{"compound": "NiAs-type ScTe", "space_group": "P63/mmc", "system": "start: PBEsol", "method": "G₀W₀@PBEsol", "G0W0/PBEsol hot-electron lifetime at 2 eV [fs]": 1.6, "hot-electron inelastic scattering length at 2 eV by G0W0 starting from PBEsol [nm]": 0.4, "G0W0/PBEsol hot-hole lifetime at 2 eV [fs]": 12.2, "hot-hole inelastic scattering length at 2 eV by G0W0 starting from PBEsol [nm]": 6.0, "hot-electron inelastic scattering length at 5 eV by G0W0 starting from PBEsol [nm]": 0.7}
{"compound": "trigonal Ag₃Au₂In", "space_group": "P3̄m1", "system": "start: PBEsol", "method": "G₀W₀@PBEsol", "G0W0/PBEsol hot-electron lifetime at 2 eV [fs]": 20.2, "hot-electron inelastic scattering length at 2 eV by G0W0 starting from PBEsol [nm]": 22.9, "G0W0/PBEsol hot-hole lifetime at 2 eV [fs]": 16.3, "hot-hole inelastic scattering length at 2 eV by G0W0 starting from PBEsol [nm]": 11.5, "hot-electron inelastic scattering length at 5 eV by G0W0 starting from PBEsol [nm]": 4.5}
{"compound": "orthorhombic Ca₂Ni₂Cd", "space_group": "Immm", "system": "start: PBEsol", "method": "G₀W₀@PBEsol", "G0W0/PBEsol hot-electron lifetime at 2 eV [fs]": 5.0, "hot-electron inelastic scattering length at 2 eV by G0W0 starting from PBEsol [nm]": 1.8, "G0W0/PBEsol hot-hole lifetime at 2 eV [fs]": 2.5, "hot-hole inelastic scattering length at 2 eV by G0W0 starting from PBEsol [nm]": 0.3, "hot-electron inelastic scattering length at 5 eV by G0W0 starting from PBEsol [nm]": 0.4}
{"compound": "hexagonal Mn₂Si", "space_group": "P6̄2m", "system": "start: PBEsol", "method": "G₀W₀@PBEsol", "G0W0/PBEsol hot-electron lifetime at 2 eV [fs]": 3.1, "hot-electron inelastic scattering length at 2 eV by G0W0 starting from PBEsol [nm]": 0.4, "G0W0/PBEsol hot-hole lifetime at 2 eV [fs]": 2.5, "hot-hole inelastic scattering length at 2 eV by G0W0 starting from PBEsol [nm]": 0.3, "hot-electron inelastic scattering length at 5 eV by G0W0 starting from PBEsol [nm]": 0.5, "majority-to-minority electron IMFP ratio λ↑/λ↓ at 2 eV from G₀W₀ with a PBEsol starting point": 13.8}
{"compound": "monoclinic NaMg₂Bi₂", "space_group": "C2/m", "system": "start: PBEsol", "method": "G₀W₀@PBEsol", "G0W0/PBEsol hot-electron lifetime at 2 eV [fs]": 16.3, "hot-electron inelastic scattering length at 2 eV by G0W0 starting from PBEsol [nm]": 9.2, "G0W0/PBEsol hot-hole lifetime at 2 eV [fs]": 5.6, "hot-hole inelastic scattering length at 2 eV by G0W0 starting from PBEsol [nm]": 2.7, "hot-electron inelastic scattering length at 5 eV by G0W0 starting from PBEsol [nm]": 1.9}
{"compound": "D03 Fe₃Ni", "method": "G₀W₀@PBEsol", "G0W0/PBEsol hot-electron lifetime at 2 eV [fs]": 2.7, "hot-electron inelastic scattering length at 2 eV by G0W0 starting from PBEsol [nm]": 0.9, "hot-electron inelastic scattering length at 5 eV by G0W0 starting from PBEsol [nm]": 1.0, "G0W0/PBEsol hot-hole lifetime at 2 eV [fs]": 3.2, "hot-hole inelastic scattering length at 2 eV by G0W0 starting from PBEsol [nm]": 0.6, "majority-to-minority electron IMFP ratio λ↑/λ↓ at 2 eV from G₀W₀ with a PBEsol starting point": 31.0}
{"compound": "tetragonal Fe3B", "space_group": "I-4", "method": "G₀W₀@PBEsol", "G0W0/PBEsol hot-electron lifetime at 2 eV [fs]": 2.9, "hot-electron inelastic scattering length at 2 eV by G0W0 starting from PBEsol [nm]": 0.4, "hot-electron inelastic scattering length at 5 eV by G0W0 starting from PBEsol [nm]": 0.3, "G0W0/PBEsol hot-hole lifetime at 2 eV [fs]": 3.0, "hot-hole inelastic scattering length at 2 eV by G0W0 starting from PBEsol [nm]": 0.2, "majority-to-minority electron IMFP ratio λ↑/λ↓ at 2 eV from G₀W₀ with a PBEsol starting point": 9.4}